First-principles data

formula	symmetry	theory	formation energy from the elements [eV atom⁻¹]
La3Zn4Al2	C2/m, #12	r2SCAN meta-GGA	-0.42
FePd2Pt5	I4/mmm	r2SCAN meta-GGA	-0.19
Ba2TaMoO6	Fm-3m, #225	r2SCAN+U	-3.11
HfSnS2	R-3m, #166	r2SCAN meta-GGA	-1.21
CsCuBrCl	Cmcm, #63	r2SCAN+rVV10	-1.35
LaAgTeSe	P21/c, #14	r2SCAN+rVV10	-1.42
CsRb2CrH6	Fm-3m, #225	r2SCAN meta-GGA	-0.25
Y4MgRu3	P4/mmm, #123	r2SCAN meta-GGA	-0.27
Cs2SeBr2F4	I4/mmm	r2SCAN+rVV10	-1.98
Tl6CoCl8	R-3m, #166	r2SCAN+U+rVV10	-1.08
Ba3Cu2Sc2O5S2	I4/mmm, #139	r2SCAN meta-GGA	-2.64
W2O2(PO4)(P2O7)	P-1	r2SCAN+U	-2.30
Ho6CoBi2	P-62m	r2SCAN+rVV10	-0.56
PbMgNiO4	Imma	r2SCAN+U	-1.66
Y2Pt3Al5	Cmc21, #36	r2SCAN meta-GGA	-1.09
RhPd5Pt4	C2/m, #12	r2SCAN meta-GGA	-0.03
Y5Mg4Ga	P4/mmm, #123	r2SCAN meta-GGA	-0.23
Zr2PdGa	P4/mmm	r2SCAN meta-GGA	-0.58
CeIBr	P63/mmc, #194	r2SCAN+rVV10	-1.73
CaAg2SnBr6	R-3, #148	r2SCAN+rVV10	-1.08
La2IrSi	Amm2, #38	r2SCAN meta-GGA	-0.83
CaPuCl6	R-3, #148	r2SCAN+U	-2.28
HfIn2Ga	I4/mmm, #139	r2SCAN meta-GGA	-0.26
Ti8PtAu3	P4/mmm	r2SCAN meta-GGA	-0.46
Ba3AgSn	P21/m, #11	r2SCAN meta-GGA	-0.51
CeGdNi2As2	P-3m1	r2SCAN meta-GGA	-1.14
RbMgScTe3	P21/m, #11	r2SCAN+rVV10	-1.31
Pd6PtGa	P4/mmm, #123	r2SCAN meta-GGA	-0.24
Sr2AgO3	Immm, #71	r2SCAN meta-GGA	-2.11
Li2AgUBr8	P-1, #2	r2SCAN+U	-1.32
Pd4In3Ga4	Immm	r2SCAN meta-GGA	-0.40
Y2RhSe	Cmcm	r2SCAN meta-GGA	-1.44